Q: What does PBEsol give for the tetragonal Zr<sub>2</sub>Ni(1 0 1) surface (#140) (film 10.0 angstroms in thickness)?
A: The calculated band gap is 0.0 eV.
As measured, bulk Zr2Ni (I4/mcm) has a band gap of 0 eV (a metal, no gap).

Task: estimate the HSE06@PBE result for the orthorhombic RbTlTe(0 1 0) surface (#62) (film 7.7 angstroms in thickness).
Answer: calculated band gap 1.6 eV

Task: estimate the PBE result for the (11-20) surface of 2H-CuGaO2 (P63/mmc) (7.6 Å film).
Answer: calculated band gap 0.6 eV
Experimentally, bulk CuGaO2 (delafossite) has an optical gap of 3.6 eV (direct absorption edge).

Task: estimate the HSE06 result for triclinic ScInSiGeO<sub>7</sub> (#1).
Answer: calculated band gap 4.9 eV

Task: estimate the HSE06+D3(BJ) result for the (11-20) surface of In2GaAl2P5 (R3m) (4.0 Å film).
Answer: calculated band gap 2.8 eV

Q: What does r2SCAN give for the orthorhombic Mg<sub>2</sub>LaNi(0 0 1) surface (#63) (film 16.5 angstroms in thickness)?
A: The calculated band gap is 0.0 eV.

Q: What does HSE06@PBE give for monoclinic Sn<sub>3</sub>SiGe<sub>2</sub>N<sub>8</sub> (#6)?
A: The calculated band gap is 2.2 eV.

Task: estimate the GW (G0W0 from PBE) result for antifluorite Li<sub>2</sub>Se.
Answer: calculated band gap 4.4 eV